Computed values

1. NbMoSi (Pnma), at 10 GPa: PET-OMAD-S (machine-learned potential) volume 14.6 Å^3/atom
2. U3ReO12 (Im-3m): PBEsol+U volume 16.7 Å^3/atom
3. SrBa4O5 (C2/m): MACE-MPA-0 (machine-learned potential) volume 21.0 Å^3/atom
4. Sr2TiRuO6 (I4/mmm): PBEsol volume 11.8 Å^3/atom